Simulation summary

PBE run on TaRuCo2 in P4/mmm (remark: without LO-TO splitting) finished: maximum zone-center phonon frequency (no LO-TO splitting) = 228 cm-1